Computed values

With DFT-r2SCAN, we obtain for Sc5PtCu4 (P4/mmm, no. 123) an incompressibility of 104 GPa.

Calculations on La2MnNi4Ge3 (P-4m2, no. 115) with DFT-r2SCAN yield an incompressibility of 115 GPa.

With DFT-r2SCAN, we obtain for Nb5MnRu10B4 (P4/m, no. 83) an incompressibility of 275 GPa.

Calculations on YCuAu (Cmcm, no. 63) with DFT-r2SCAN yield an incompressibility of 92 GPa.

Calculations on BaYbCdSb2 (Cmc2_1, no. 36) with r²SCAN+rVV10 yield an incompressibility of 41 GPa.

Calculations on Sr2Cu(AsO4)2 (C2/m) with DFT-r2SCAN yield an incompressibility of 63 GPa.

Calculations on CuGa3As2Se2 (P-4m2) with DFT-r2SCAN yield an incompressibility of 71 GPa.

Calculations on Mg2Ag3Al (Cmmm, no. 65) with DFT-r2SCAN yield an incompressibility of 81 GPa.

With DFT-r2SCAN, we obtain for Sr2Pd3P3 (Immm) an incompressibility of 100 GPa.

Calculations on Ti6Sn2N (P-3m1) with DFT-r2SCAN yield an incompressibility of 131 GPa.

Calculations on Sr2Ga2Si (C2/m, no. 12) with DFT-r2SCAN yield an incompressibility of 44 GPa.

Calculations on LaAl3Si2 (P6/mmm, no. 191) with DFT-r2SCAN yield an incompressibility of 86 GPa.

Calculations on WSe6ICl6 (P-1, no. 2) with r²SCAN+U+rVV10 yield an incompressibility of 17 GPa.

With r²SCAN+rVV10, we obtain for Sr2Ca2BiSbO (I4mm) an incompressibility of 49 GPa.

Calculations on Na2CN2 (C2/m) with DFT-r2SCAN yield an incompressibility of 48 GPa.

With DFT-r2SCAN, we obtain for Ti4MnIr3 (I4/mmm, no. 139) an incompressibility of 221 GPa.

Calculations on LaCoNiP2 (I-4m2, no. 119) with DFT-r2SCAN yield an incompressibility of 120 GPa.

Calculations on orthorhombic lead chloride with r²SCAN+rVV10 yield an incompressibility of 33 GPa. Measurements on it find a bulk modulus of 34 GPa.

With DFT-r2SCAN, we obtain for Sr2MnRh4Sn3 (P-4m2, no. 115) an incompressibility of 99 GPa.

Calculations on BaZn2V2O8 (P-3) with DFT-r2SCAN yield an incompressibility of 72 GPa.

Calculations on PdRe2O8 (P-3, no. 147) with r²SCAN+rVV10 yield an incompressibility of 20 GPa.

With DFT-r2SCAN, we obtain for CaY5Ag4 (P4/mmm, no. 123) an incompressibility of 54 GPa.

With DFT-r2SCAN, we obtain for Li2AgBi (F-43m, no. 216) an incompressibility of 44 GPa.

Calculations on Nb6Mn5Fe (Immm, no. 71) with DFT-r2SCAN yield an incompressibility of 223 GPa.